adsorbate-free Ru(0001), surface Ru atom (bonded to 9 Ru, and to Cl of the adsorbate; level with the adsorbate-free surface's top heavy atom) beside intact adsorbed HCl, coverage 0.99 per nm² / PBEsol ΔSCF on r2SCAN+rVV10 geometries (remark: at best metastable, as a reacted form is lower) / core-level Ru 3d5/2 binding energy (from the Fermi level, calibrated to one measured line): 279.76 eV / core-level Ru 3d5/2 binding-energy shift (relative to the substrate's own line): -0.24 eV